Calculations on Pb4SSe2Te in Cmmm with LDA yield an atomic volume of 27.6 Å^3/atom. Calculations on the yttrium iridium phosphide YIrP2 in I-4m2 (in the YNiP2 lattice) with PBEsol yield a D(E) averaged from about 0.2 eV below to about 0.2 eV above EF of 0.455 states/eV per atom and a mean Fermi velocity ⟨vF⟩ of 4.557 10⁵ m/s.